Computed values

## Pt1 Rh2 Ru3 (P3m1, no. 156)
r2SCAN meta-GGA results
formation energy: 0.04 eV per atom

## Mo1 N1 Ta1 (P4/nmm, no. 129)
r2SCAN meta-GGA results
formation energy: -0.89 eV per atom

## Ir1 Pt1 Sn4 (P4/mmm, no. 123)
DFT-LDA results
remark: doubtful: it includes the strain energy of another functional's geometry
formation energy: -0.40 eV per atom

## Mo1 S1 Se3 V1 (P3m1, no. 156)
LAK results
remark: doubtful: it includes the strain energy of another functional's geometry
formation energy: -0.75 eV per atom

## Cu3AgBr4 (P-43m)
r2SCAN meta-GGA results
formation energy: -0.44 eV per atom

## K1 La1 O6 Ti2 (Imm2, no. 44)
MACE-MPA-0+D3(BJ) (machine-learned potential) results
formation energy: -3.25 eV per atom

## In1 N6 Sc1 W2 (Pm, no. 6)
PET-OMAD-S (machine-learned potential) results
formation energy: -0.57 eV per atom

## Al1 As1 Cd1 Se1 (R3m, no. 160)
HSE06 hybrid DFT results
remark: doubtful: it includes the strain energy of another functional's geometry
formation energy: -0.68 eV per atom

## Ag2 Se2 Sr1 (P-3m1, no. 164)
optB88-vdW results
formation energy: -0.91 eV per atom

## Al1 Co1 Ir1 Ni1 (Pmmm, no. 47)
r2SCAN meta-GGA results
remark: doubtful
formation energy: -0.36 eV per atom

## Hf2SnN (R-3m)
rSCAN results
remark: doubtful: it includes the strain energy of another functional's geometry
formation energy: -1.09 eV per atom

## As2 Ga2 In3 P3 (R3m, no. 160)
DFT (PBEsol) results
formation energy: -0.22 eV per atom